Computed values

SnSi4C5 [P3m1], -3% uniaxial strain parallel to [1-100] by optB88-vdW -> harmonic average of the effective mass of holes over crystal directions 0.597 m_0
In2GaAlS6 [Cm] by DFT (PBEsol) -> harmonic average of the effective mass of holes over crystal directions 1.027 m_0
SnSiO4 [Cmmm], +1.5% equibiaxial strain in (010) by r2SCAN+rVV10 -> harmonic average of the effective mass of holes over crystal directions 1.355 m_0, strain-induced change in total energy 10.16 meV per atom, mean in-plane stress (negative in compression) 11.07 GPa
SeBr (selenium monobromide) [Aea2], pressurized to 2 GPa by rev-vdW-DF2 -> harmonic average of the effective mass of holes over crystal directions 0.453 m_0
beta-silicon nitride [P6_3/m], (11-20) in-plane biaxial strain of +3%, no out-of-plane cell relaxation by DFT-LDA -> harmonic average of the effective mass of holes over crystal directions 0.989 m_0
β-sodium disulfide, +3% equibiaxial strain in (11-20) by PBE+D3 (remark: doubtful) -> harmonic average of the effective mass of holes over crystal directions 0.925 m_0
Ga8SnGeO16 [P-1], -1% biaxial strain in the (010) plane by r2SCAN meta-GGA (remark: doubtful) -> harmonic average of the effective mass of holes over crystal directions 3.205 m_0
Rb2TaNbO6 [Pmm2], pressurized to 20 GPa by r2SCAN meta-GGA (remark: doubtful) -> harmonic average of the effective mass of holes over crystal directions 1.344 m_0
goethite (HFeO2) [Pnma], +1% biaxial strain in the (010) plane by DFT (PBE) -> harmonic average of the effective mass of holes over crystal directions 1.497 m_0, largest local magnetic moment (spin contribution) 3.674 μB, strain-induced change in total energy 0.772 meV per atom, mean in-plane stress (negative in compression) 1.781 GPa; vs experiment: unstrained HFeO2 (α (goethite), Pnma): ordered moment = 4 μB (for Fe)
Sc3InAl2N6 [C2] by DFT-LDA -> harmonic average of the effective mass of holes over crystal directions 0.527 m_0
CdZnPt2F12 [P-1], -4.5% equibiaxial strain in (001) by DFT (PBE) -> harmonic average of the effective mass of holes over crystal directions 3.230 m_0, strain-induced change in total energy 9.329 meV per atom, mean in-plane stress (negative in compression) -2.233 GPa
Pb2ZrTiO6 (PZT 50/50) [Pmm2] by DFT (PBE) (remark: doubtful) -> harmonic average of the effective mass of holes over crystal directions 0.525 m_0
SrMg2CdH8 [P-3m1] by optB88-vdW -> harmonic average of the effective mass of holes over crystal directions 1.605 m_0
Mg2GeSiO6 [R3], (0001) in-plane biaxial strain of +1%, no out-of-plane cell relaxation by DFT (PBEsol) -> harmonic average of the effective mass of holes over crystal directions 2.304 m_0, strain-induced change in total energy 3.013 meV per atom, mean in-plane stress (negative in compression) 5.294 GPa
MgCd5Se3Te3 [P3m1] by PBE+D3(BJ) (remark: doubtful: the cell isn't fully relaxed) -> harmonic average of the effective mass of holes over crystal directions 0.182 m_0
Ba4Zr3SnO12 [P4/mmm], -2% biaxial strain in the (001) plane by r2SCAN meta-GGA -> harmonic average of the effective mass of holes over crystal directions 1.642 m_0, strain-induced change in total energy 13.59 meV per atom, mean in-plane stress (negative in compression) -7.739 GPa
Cu2AlGaO4 [P-3m1] by DFT (PBEsol) (remark: doubtful) -> harmonic average of the effective mass of holes over crystal directions 3.927 m_0
TiPt2S2Se4, two-dimensional structure, +2% uniaxial strain along the shortest lattice vector by DFT (PBEsol) -> harmonic average of the effective mass of holes over crystal directions 0.414 m_0, strain-induced change in total energy 3.056 meV per atom, 2D uniaxial stress σ (positive in tension) 1.416 N/m
Ba2ZrTiO6 [Pmm2] by r2SCAN meta-GGA (remark: doubtful) -> harmonic average of the effective mass of holes over crystal directions 1.334 m_0
LuZn3PAs2 [P-6m2], +0.5% uniaxial strain parallel to [0001] by DFT-LDA (remark: doubtful) -> harmonic average of the effective mass of holes over crystal directions 0.133 m_0
Ba3SrTa2O9 [P-3m1] by AM05 -> harmonic average of the effective mass of holes over crystal directions 1.721 m_0
BaCaTi2O6 [P4/mmm] by GLLB-SC (remark: doubtful) -> harmonic average of the effective mass of holes over crystal directions 1.366 m_0
Cd3ZnSe4 [P21], +1% uniaxial strain along [001] by DFT (PBE) -> harmonic average of the effective mass of holes over crystal directions 0.218 m_0, strain-induced change in total energy 0.362 meV per atom, σ_uniaxial (tensile > 0) 0.421 GPa
Li4SiGeO6 [Cm] by vdW-DF2 -> harmonic average of the effective mass of holes over crystal directions 2.872 m_0
Y3LuO6 [R3] by DFT (PBE) (remark: doubtful) -> harmonic average of the effective mass of holes over crystal directions 2.235 m_0
Mg2ZnSTe2 [P3m1] by DFT (PBEsol) -> harmonic average of the effective mass of holes over crystal directions 0.340 m_0
NaMgAlO3 [C2/c] by DFT (PBEsol) (remark: doubtful) -> harmonic average of the effective mass of holes over crystal directions 2.029 m_0
WMo3O8 [P-6m2], +1% uniaxial strain parallel to [1-100] by DFT-LDA -> harmonic average of the effective mass of holes over crystal directions 0.521 m_0
Mg2TiGeO6 [R3] by DFT (PBE) -> harmonic average of the effective mass of holes over crystal directions 1.583 m_0
NaGaF4 [Cmcm] by DFT (PBEsol) (remark: doubtful) -> harmonic average of the effective mass of holes over crystal directions 6.693 m_0
BaCaHf2O6 [Amm2] by DFT-LDA (remark: doubtful) -> harmonic average of the effective mass of holes over crystal directions 1.745 m_0
Tl2ZnCl4 [P21] by DFT (PBE) (remark: doubtful) -> harmonic average of the effective mass of holes over crystal directions 3.055 m_0